DFT results

Formula & System & Method & Remark & Result \\
\hline
amorphous InGaZnO4 & Zn atom (bonded to 4 O; 3.46 Å from the defect) at an O vacancy (charge +2; the missing O was bonded to 2 In and 2 Zn; nearest metals Zn at 2.2 Å, In at 2.4 Å, In at 2.4 Å, Ga at 3.0 Å and Zn at 3.5 Å) & LAK on r2SCAN geometries & such values missed their lab check; a learned potential made the glass; includes a lasting rearrangement of the glass & ⁶⁷Zn C_Q 33.5 MHz \\
dissociative (e,2e) reaction of gas-phase MoOCl4 leading to neutral MoOCl3 and the Cl⁺ ion & - & ωB97M-V//ωB97X-D3(BJ) & not checked against measurements & thermochemical threshold at 0 K 14.82 eV \\
ligand-exchange pathway from Rh(CH2CHCH2)(CO)2 + AlCl3 to RhCl(CO)2 + Al(CH2CHCH2)Cl2 in the gas phase & - & transition-state theory with Eckart tunneling on ωB97M-V//ωB97X-D3(BJ) & not checked against measurements; in ωB97M-V at 300 °C it's limited by the products' separation, so only an upper bound; overstated, as the saddle lies below the reactants & base-10 logarithm of the limiting high-pressure rate constant k_∞ in cm³ molecule⁻¹ s⁻¹ at 100 °C -30.6; base-10 logarithm of the limiting high-pressure rate constant k_∞ in cm³ molecule⁻¹ s⁻¹ at 200 °C -25.7; base-10 logarithm of the limiting high-pressure rate constant k_∞ in cm³ molecule⁻¹ s⁻¹ at 300 °C -22.6; base-10 logarithm of the limiting high-pressure rate constant k_∞ in cm³ molecule⁻¹ s⁻¹ at 400 °C -20.3 \\
Si-H-terminated α-cristobalite SiO2(101) (4.9 groups/nm²) & reaction Si-H* + MoOCl4 → Si-Cl* + MoHOCl3, 1.63 nm² supercell, gas pressure 10 Pa & transition-state theory on r2SCAN+rVV10 & this method missed its lab check on sticking probabilities & log10(net TOF / s⁻¹) at 150 °C, without competing reactions -8.7; log10(net TOF / s⁻¹) at 250 °C, without competing reactions -7.1; log10(net TOF / s⁻¹) at 350 °C, without competing reactions -6.1; log10(net TOF / s⁻¹) at 450 °C, without competing reactions -5.3 \\